{"compound": "NbI5 + TiCl4 → NbClI4 + TiCl3I TS (ligand exchange, gas phase)", "system": "singlet path, step 2 of 2", "method": "ωB97X-D3(BJ)", "Nb-I distance (bond that the reaction breaks) [Å]": 2.87, "Nb-I Mayer bond order (bond that the reaction breaks)": 0.69, "Ti-Cl distance (bond that the reaction breaks) [Å]": 3.59, "Ti-Cl Mayer bond order (bond that the reaction breaks)": 0.03, "Nb-Cl distance (bond that the reaction forms) [Å]": 2.31, "Nb-Cl Mayer bond order (bond that the reaction forms)": 1.15}